## Ag₅TeS₆ (C2/m)
r2SCAN results
volume-normalised absorption cross-section of a small spherical particle in water over 400–700 nm: 17 μm²/μm³
volume-normalised absorption cross-section of a small spherical particle in water over 700–1350 nm: 12 μm²/μm³

## Sr₂MgPtO₆ (R3̄)
r2SCAN results
volume-normalised absorption cross-section of a small spherical particle in water over 400–700 nm: 7.8 μm²/μm³
volume-normalised absorption cross-section of a small spherical particle in water over 700–1350 nm: 18 μm²/μm³

## BaMgPdAg (R3m)
r2SCAN results
volume-normalised absorption cross-section of a small spherical particle in water over 400–700 nm: 32 μm²/μm³
volume-normalised absorption cross-section of a small spherical particle in water over 700–1350 nm: 6.5 μm²/μm³

## Ba4AuBi2 (R-3m)
r2SCAN+rVV10 results
volume-normalised absorption cross-section of a small spherical particle in water over 400–700 nm: 12 μm²/μm³
volume-normalised absorption cross-section of a small spherical particle in water over 700–1350 nm: 4.7 μm²/μm³

## Ru2NiSi (P4/mmm)
r2SCAN results
volume-normalised absorption cross-section of a small spherical particle in water over 400–700 nm: 12 μm²/μm³
volume-normalised absorption cross-section of a small spherical particle in water over 700–1350 nm: 4.3 μm²/μm³

## Zr₅ZnBi₃ (P6₃/mcm)
r2SCAN results
volume-normalised absorption cross-section of a small spherical particle in water over 400–700 nm: 15 μm²/μm³
volume-normalised absorption cross-section of a small spherical particle in water over 700–1350 nm: 4.8 μm²/μm³

## L12 LaSn₃
r2SCAN results
volume-normalised absorption cross-section of a small spherical particle in water over 400–700 nm: 13 μm²/μm³
volume-normalised absorption cross-section of a small spherical particle in water over 700–1350 nm: 3.0 μm²/μm³

## ScMoC2 (P63/mmc)
r2SCAN results
volume-normalised absorption cross-section of a small spherical particle in water over 400–700 nm: 13 μm²/μm³
volume-normalised absorption cross-section of a small spherical particle in water over 700–1350 nm: 6.5 μm²/μm³

## HfCu2Au (Pmmn)
r2SCAN results
volume-normalised absorption cross-section of a small spherical particle in water over 400–700 nm: 15 μm²/μm³
volume-normalised absorption cross-section of a small spherical particle in water over 700–1350 nm: 5.4 μm²/μm³

## CaLa3Rh8 (R3m)
r2SCAN results
volume-normalised absorption cross-section of a small spherical particle in water over 400–700 nm: 14 μm²/μm³
volume-normalised absorption cross-section of a small spherical particle in water over 700–1350 nm: 3.2 μm²/μm³

## SrNi₃B (Imma)
r2SCAN results
volume-normalised absorption cross-section of a small spherical particle in water over 400–700 nm: 22 μm²/μm³
volume-normalised absorption cross-section of a small spherical particle in water over 700–1350 nm: 4.8 μm²/μm³

## PdPt₂Ag (P4/mmm)
r2SCAN results
volume-normalised absorption cross-section of a small spherical particle in water over 400–700 nm: 15 μm²/μm³
volume-normalised absorption cross-section of a small spherical particle in water over 700–1350 nm: 2.8 μm²/μm³

## Ag₆SiO₄(SeO₄) (I4₁/amd)
r2SCAN results
volume-normalised absorption cross-section of a small spherical particle in water over 400–700 nm: 4.9 μm²/μm³
volume-normalised absorption cross-section of a small spherical particle in water over 700–1350 nm: 1.3 μm²/μm³

## UPd₂Al₃ (P6/mmm)
r2SCAN results
volume-normalised absorption cross-section of a small spherical particle in water over 400–700 nm: 19 μm²/μm³
volume-normalised absorption cross-section of a small spherical particle in water over 700–1350 nm: 5.0 μm²/μm³

## Sc₃Rh₄As₄ (Immm)
r2SCAN results
volume-normalised absorption cross-section of a small spherical particle in water over 400–700 nm: 12 μm²/μm³
volume-normalised absorption cross-section of a small spherical particle in water over 700–1350 nm: 5.1 μm²/μm³

## ScZr3Al8 (P3m1)
r2SCAN results
volume-normalised absorption cross-section of a small spherical particle in water over 400–700 nm: 11 μm²/μm³
volume-normalised absorption cross-section of a small spherical particle in water over 700–1350 nm: 4.0 μm²/μm³